Computed values

| crystal | case | method | remark | result |
|---|---|---|---|---|
| Ir(111)-(2×2)-O (θ = 1/4, fcc sites) | F atom (bonded to Ir of the surface; one of 2 alike) of reacted XeF2 (split into Xe (on Ir) and 2 × F (on Ir)), adsorbed at a surface density of 0.98 × 10¹⁴ per cm² | PBEsol ΔSCF on r2SCAN+rVV10 geometries | not checked against measurements; other products may be lower | F 1s XPS chemical shift referenced to F bonded to Xe in the free XeF2 molecule after addition of the adsorbate-free surface's work function -3.69 eV |
| (2×2)-O/Ru(0001) (0.25 ML, hcp hollow) | F atom (bonded to 3 Ru of the surface) of reacted SF4 (split into F3S (on Ru) and F (on Ru)), adsorbed at a surface density of 0.99 × 10¹⁴ per cm² | r2SCAN ΔSCF on r2SCAN+rVV10 geometries | not checked against measurements; other products may be lower | F 1s core-electron binding energy (CEBE) shift, with the work function of the surface without adsorbate added, vs. the mean CEBE of the inequivalent F atoms attached to S in an isolated SF4 molecule -5.71 eV; initial-state part of the F 1s shift (relative to F bonded to S in gaseous SF4, the mean over its unlike such atoms, after adding the adsorbate-free surface's work function) -1.52 eV; final-state (screening) part of the F 1s shift (relative to F bonded to S in gaseous SF4, the mean over its unlike such atoms, after adding the adsorbate-free surface's work function) -4.19 eV |
| Si(100)-p(2×2) (clean, buckled dimers) | F atom (in BF2; bonded to B; one of 2 alike) of reacted BF3 (split into BF2 (on Si) and F (on Si)), adsorbed at a surface density of 0.85 × 10¹⁴ per cm² | PBEsol ΔSCF on r2SCAN+rVV10 geometries | not checked against measurements; other products may be lower | F 1s BE shift (reference: F attached to B in BF3 vapor) -2.95 eV |
| clean Mo(110) surface | F atom (bonded to 3 Mo of the surface; one of 3 alike) of the adsorbed product of the step WF4* → WF3* + F* (earlier: WF6 dissociates at its bond to F, then the fragment gives F to the face), adsorbed at a surface density of 0.89 × 10¹⁴ per cm² | r2SCAN ΔSCF on r2SCAN+rVV10 geometries | not checked against measurements; the product may have lower forms | F 1s XPS chemical shift referenced to F bonded to W in the free WF6 molecule after addition of the adsorbate-free surface's work function -4.17 eV; F 1s BE shift, initial-state part (adsorbate-free surface WF added, reference: F bonded to W in gas-phase WF6) -0.93 eV; core-hole screening part of the F 1s CLS relative to F bonded to W in an isolated WF6 molecule, with the pre-adsorption surface work function added to the binding energy -3.24 eV |
| ZrO2(-111) (monoclinic, clean surface) | F atom (in F5W; bonded to W; 2.6 Å above the adsorbate-free surface's top heavy atom; one of 2 alike) of reacted WF6 (split into F5W (on O and Zr) and F (on Zr)), adsorbed at a surface density of 0.75 × 10¹⁴ per cm² | PBEsol ΔSCF on r2SCAN+rVV10 geometries | not checked against measurements; other products may be lower | F 1s BE shift (reference: F attached to W in WF6 vapor) -3.59 eV |
| amorphous Al2O3 with a surface OH density of 7.2 nm⁻² | F atom (in C2F3O2; bonded to C; one of 3 alike) of reacted CF3COOH (split into C2F3O2 (on Al) and H (on O)), adsorbed at a surface density of 0.90 × 10¹⁴ per cm² | PBEsol ΔSCF on r2SCAN+rVV10 geometries | not checked against measurements; one small patch, and a learned potential made the glass; the surface is metastable, as it has a lower form; other products may be lower | F 1s BE shift (reference: F attached to C in CF3COOH vapor) -1.11 eV |
| surface-hydroxylated m-HfO2(-111) (2.3 OH_t and 2.3 OH_br per nm²) | F atom (bonded to C, and to Hf of the surface) of intact adsorbed CF4, adsorbed at a surface density of 0.76 × 10¹⁴ per cm² | PBEsol ΔSCF on r2SCAN+rVV10 geometries | not checked against measurements | F 1s BE shift (reference: F attached to C in CF4 vapor) -1.07 eV |
| clean Rh(111) surface | F atom (bonded to C; one of 6 alike) of intact adsorbed hexafluoroacetylacetone (enol), adsorbed at a surface density of 1.01 × 10¹⁴ per cm² | RPBE ΔSCF on r2SCAN+rVV10 geometries | not checked against measurements | core-level F 1s binding-energy shift (relative to F bonded to C in gaseous Hhfac, 1.32 Å from its heavy neighbour, after adding the adsorbate-free surface's work function) -2.30 eV |